Computed values

Compound; Symmetry; Functional; Result
AsCrO6V; P42nm, #102; r²SCAN+U; "elastic stiffness constant C11 338 GPa; elastic stiffness constant C12 207 GPa; elastic stiffness constant C13 170 GPa; elastic stiffness constant C33 488 GPa; elastic stiffness constant C44 148 GPa; elastic stiffness constant C66 249 GPa"
O12P3SnTiZn; R3c, #161; r²SCAN+U; mean atomic volume 12.6 Å3/atom
Ag4Si4Y3; Immm, #71; r2SCAN; g(EF) 0.21 per eV per atom
Cl2Cu3O6Se2; C2/m, #12; r²SCAN+rVV10; "band gap pressure coefficient -99.8 meV/GPa; computed derivative of the band gap with respect to ln V 2.43 eV; computed logarithmic volume derivative of the minimum direct bandgap 2.74 eV; log-log slope of magnetic moment versus volume 0.00; bulk modulus under hydrostatic loading 24.3 GPa"
MnO6Sr2Te; I4/m, #87; r²SCAN+U; "Bader volume averaged over Sr sites 16.2 Å3; Bader volume averaged over Mn sites 9.1 Å3; Bader volume averaged over Te sites 8.3 Å3; Bader volume averaged over O sites 13.4 Å3"
C10H8AgClN2; C2/c, #15; r²SCAN+rVV10 shifted to the HSE06 gap; "index of refraction for b-polarized light (589 nm) 1.73; refractive index at 589 nm at 5° to the c axis 1.98; refractive index at 589 nm for light polarized almost perpendicular to the bc plane 2.22"
La8Ge3Te4S; R-3m; r²SCAN+rVV10; "Bader volume averaged over La sites 24.2 Å3; Bader volume averaged over Ge sites 37.0 Å3; Bader volume averaged over Te sites 42.7 Å3; Bader volume averaged over S sites 31.6 Å3"
Pd3S8Ta2; Pbam, #55; r2SCAN; "Pd 4d electron count per atom (filled states) 8.8; centre of gravity of the occupied Pd 4d states with respect to the top of the valence band -3.11 eV; Ta 5d electron count per atom (filled states) 3.7; S 3p electron count per atom (filled states) 4.4; centre of gravity of the occupied S 3p states with respect to the top of the valence band -2.96 eV"
N4SiSnZn2; I-4, #82; r²SCAN+SOC; "valence-band spin-splitting energy 21 meV; magnitude of the conduction-band spin splitting 0.00 meV"
Ba2IrO6Th; Fm-3m, #225; r2SCAN; "Vzz(Ba) 0.00 ×10²¹ V/m²; Vzz(Th) 0.00 ×10²¹ V/m²; Vzz(Ir) 0.00 ×10²¹ V/m²; Vzz(O) 5.53 ×10²¹ V/m²; asymmetry parameter of the electric field gradient at O 0.00; abs(CQ) for O 3.43 MHz"
PtRh3Ru3; P63/m, #176; r2SCAN; "position of the reflectivity dip 440 nm; reflectance at the dip 72 %"
Cr2LiO6V; R3, #146; r²SCAN+U; "V–O nearest-neighbor distance 1.78 Å; Li–O nearest-neighbor distance 1.91 Å; Cr–O nearest-neighbor distance 1.93 Å"